Compound & Case & Method & Remark & Formation energy of the added H (relative to H2 at 0 K, uncorrected) [eV] & Number of electrons that the defect gives the bottom electrode's own atoms (Bader) & Number of electrons that the defect gives the top electrode's own atoms (Bader) & Bader charge of the added H [e] \\
\hline
ferroelectric Pca2_1 Hf₀.₅Zr₀.₅O₂(001) film sandwiched between Ti-terminated TiN(111) electrodes under short-circuit conditions & 8 cation planes thick, ordered alloy, rock-salt TiN strained to fit the film, abrupt single-domain model, polarization counted from cubic fluorite, polarized from bottom to top, with one added H atom between cation planes 5 and 6 from the bottom, one per 79 Å², neutral cell & r2SCAN+rVV10 & not checked against measurements; the film became distorted at an interface & -0.04 & -0.04 & -0.03 & -0.55 \\